Calculated properties

At the r2SCAN+rVV10 level, the band of the O-H stretch of OH bonded to Hf (the highest in wavenumber of 3 such; one mode per cell) at the reacting site before the step Hf-O-H* + SiH3(NiPr2) → Hf-O-SiH3* + HNiPr2 (earlier: HfCl4 binds at O-H and loses Cl as HCl, then H2O replaces the grafted group's Cl with OH, releasing HCl (three times)) on α-cristobalite SiO₂(101) with a single-silanol density of 4.9 nm⁻² (cell area 1.6 nm²) (remark: such values missed their lab check in r2SCAN+rVV10) shows a wave number (harmonic) of 3928 cm⁻¹, an anharmonic wavenumber estimated from a Morse potential of 3743 cm⁻¹ and a harmonic wavenumber after deuteration (H → D) of 2864 cm⁻¹.
According to HSE06 at r2SCAN's lattice, B at a substitutional site next to an O interstitial (B_{Si}–Oᵢ) in Si (charge -1, C1 but nearly Cs symmetry, local vibrational mode: the highest of 5, an asymmetric Si-O-Si stretch) has a harmonic vibrational frequency (64-site supercell, single k-point) of 1166 cm⁻¹.